First-principles data

a single H adatom on Ir(100)
functional: transition-state theory on r2SCAN+rVV10
remark: this method missed its lab check on barriers; only a scale, as the barrier is under 3 kT
single-path hopping rate in the most favorable direction at 250 °C: 1.2e+12 s⁻¹
single-path hopping rate in the most favorable direction at 400 °C: 2.3e+12 s⁻¹

individual N atom on the (100) surface of Ag
functional: transition-state theory on r2SCAN+rVV10
remark: this method missed its lab check on barriers
single-path hopping rate in the most favorable direction at 25 °C: 1.1e-05 s⁻¹
single-path hopping rate in the most favorable direction at 100 °C: 0.039 s⁻¹
single-path hopping rate in the most favorable direction at 250 °C: 440 s⁻¹
single-path hopping rate in the most favorable direction at 400 °C: 78000 s⁻¹

individual Sb atom on the (211) surface of Mo
functional: transition-state theory on PBEsol with r2SCAN+rVV10's prefactor
remark: the same calculation in r2SCAN+rVV10 missed its lab check on barriers
single-path hopping rate in the most favorable direction at 25 °C: 8200 s⁻¹
single-path hopping rate in the most favorable direction at 100 °C: 390000 s⁻¹
single-path hopping rate in the most favorable direction at 250 °C: 3.1e+07 s⁻¹
single-path hopping rate in the most favorable direction at 400 °C: 3.6e+08 s⁻¹

single H adatom on a WS2 monolayer
functional: transition-state theory on PBEsol with r2SCAN+rVV10's prefactor
remark: the same calculation in r2SCAN+rVV10 missed its lab check on barriers
single-path hopping rate in the most favorable direction at 25 °C: 8e+10 s⁻¹
single-path hopping rate in the most favorable direction at 100 °C: 2.4e+11 s⁻¹
single-path hopping rate in the most favorable direction at 250 °C: 9.3e+11 s⁻¹
single-path hopping rate in the most favorable direction at 400 °C: 2.1e+12 s⁻¹

a single H adatom on bare RuAl(110)
functional: transition-state theory on RPBE with rev-vdW-DF2's prefactor
remark: the same calculation in r2SCAN+rVV10 missed its lab check on barriers
single-path hopping rate in the most favorable direction at 25 °C: 3.7e+07 s⁻¹
single-path hopping rate in the most favorable direction at 100 °C: 5.3e+08 s⁻¹
single-path hopping rate in the most favorable direction at 250 °C: 1.1e+10 s⁻¹
single-path hopping rate in the most favorable direction at 400 °C: 6.4e+10 s⁻¹

individual Ta atom on the (0001) surface of Os
functional: transition-state theory on r2SCAN+rVV10
remark: this method missed its lab check on barriers
single-path hopping rate in the most favorable direction at 25 °C: 190 s⁻¹
single-path hopping rate in the most favorable direction at 100 °C: 20000 s⁻¹
single-path hopping rate in the most favorable direction at 250 °C: 4.1e+06 s⁻¹
single-path hopping rate in the most favorable direction at 400 °C: 7.8e+07 s⁻¹

single adatom of Co on the Pt(111) substrate capped with one pseudomorphic Ru layer
functional: transition-state theory on PBEsol
remark: not checked against measurements; the added element's arrangement is assumed
single-path hopping rate in the most favorable direction at 25 °C: 140000 s⁻¹
single-path hopping rate in the most favorable direction at 100 °C: 4.4e+06 s⁻¹
single-path hopping rate in the most favorable direction at 250 °C: 2.3e+08 s⁻¹
single-path hopping rate in the most favorable direction at 400 °C: 2e+09 s⁻¹

a single Au adatom on Au(111) under 3% of biaxial tension
functional: transition-state theory on r2SCAN+rVV10
remark: not checked against measurements
single-path hopping rate in the most favorable direction at 25 °C: 2e+09 s⁻¹
single-path hopping rate in the most favorable direction at 100 °C: 7.7e+09 s⁻¹
single-path hopping rate in the most favorable direction at 250 °C: 3.6e+10 s⁻¹

a single Y adatom on diamond(111), with one H on each top C atom
functional: transition-state theory on r2SCAN+rVV10
remark: this method missed its lab check on barriers; the prefactor is assumed, and may be tenfold off; only a scale, as the barrier is under 3 kT
single-path hopping rate in the most favorable direction at 25 °C: 5.7e+12 s⁻¹
single-path hopping rate in the most favorable direction at 100 °C: 7.3e+12 s⁻¹
single-path hopping rate in the most favorable direction at 250 °C: 1e+13 s⁻¹
single-path hopping rate in the most favorable direction at 400 °C: 1.4e+13 s⁻¹

single Zr adatom on clean GaN(10-10)
functional: transition-state theory on rev-vdW-DF2 with r2SCAN+rVV10's prefactor
remark: the same calculation in r2SCAN+rVV10 missed its lab check on barriers; the adatom is metastable, as it's lower once it enters or rearranges the surface; assumes that the spin changes freely along the path
single-path hopping rate in the most favorable direction at 25 °C: 4.5e-15 s⁻¹
single-path hopping rate in the most favorable direction at 100 °C: 1.4e-09 s⁻¹
single-path hopping rate in the most favorable direction at 250 °C: 0.0026 s⁻¹
single-path hopping rate in the most favorable direction at 400 °C: 7.6 s⁻¹

lone Ag adatom on F/Si(111) with every first-layer Si atom bearing one F
functional: transition-state theory on HSE06//r2SCAN+rVV10 with r2SCAN+rVV10's prefactor
remark: the same calculation in r2SCAN+rVV10 missed its lab check on barriers; an idealized termination
single-path hopping rate in the most favorable direction at 25 °C: 2.3e+10 s⁻¹
single-path hopping rate in the most favorable direction at 100 °C: 5.3e+10 s⁻¹

individual rhenium atom on a bare (0001)-oriented alpha-Al2O3 substrate
functional: transition-state theory on PBEsol with r2SCAN+rVV10's prefactor
remark: the same calculation in r2SCAN+rVV10 missed its lab check on barriers
single-path hopping rate in the most favorable direction at 25 °C: 1.1e+08 s⁻¹
single-path hopping rate in the most favorable direction at 100 °C: 7.6e+08 s⁻¹
single-path hopping rate in the most favorable direction at 250 °C: 6.7e+09 s⁻¹
single-path hopping rate in the most favorable direction at 400 °C: 2.3e+10 s⁻¹